{"formula": "HgZn2Te3", "sg": "Cm", "case": "Cm order", "xc": "r²SCAN", "ΔEf [eV per atom]": -0.43}